Task: estimate the r2SCAN result for rhombohedral RhNi$_{3}$Mn$_{3}$Mg (R-3m).
Answer: shear modulus 86 GPa and Young's modulus 217 GPa

Q: What does r2SCAN give for hexagonal Al$_{2}$RuSi (P6$_{3}$/mmc)?
A: The density is 5.19 g/cm³, the energy above competing phases is 71 meV/atom, the cohesive energy is 5.04 eV/atom and the states at Fermi level is 0.46 per eV per atom.

Task: estimate the r2SCANh result for MgVO2 (R-3m).
Answer: largest atomic moment 2.16 μB, magnetisation 0.00 T and lead of parallel spins over the best other order -284 meV per magnetic atom

Task: estimate the r2SCAN with spin-orbit coupling in second variation result for MnAu (P4/mmm).
Answer: orbital moment of the most magnetic atom in r2SCAN -0.011 μB

Q: What does r2SCAN give for orthorhombic PtCu$_{2}$Si (Pnma)?
A: The net magnetic moment is 0.0 μB/atom.

Q: What does r2SCAN give for monoclinic WAlLa$_{2}$N$_{5}$ (C2/m)?
A: The formation energy is -1.3 eV/atom.

Task: estimate the r2SCAN result for PdHfF6 (R-3).
Answer: shear modulus 17 GPa and Young's modulus 36 GPa

Q: What does r2SCAN+U give for the cubic NiAgKF$_{6}$(210) surface (F-43m) (remark: may be polar)?
A: The surface energy is 0.7 J/m2.

Task: estimate the r2SCAN result for trigonal W$_{3}$Nb$_{6}$Sr$_{3}$NaTe$_{3}$O$_{36}$ (P-3m1).
Answer: bulk modulus 83 GPa

Q: What does PBEsol give for MnFe2B (Pnma)?
A: The density is 8.05 g/cm³, the energy above competing phases is 72 meV/atom and the states at Fermi level is 1.08 per eV per atom.

Q: What does r2SCAN give for hexagonal RhCrV$_{4}$ (P6$_{3}$/mmc)?
A: The density is 7.55 g/cm³, the energy above competing phases is 318 meV/atom, the cohesive energy is 4.54 eV/atom and the states at Fermi level is 0.91 per eV per atom.

Q: What does r2SCAN give for Rb2CuVO4 (Pnma)?
A: The volume is 19 Å³/atom.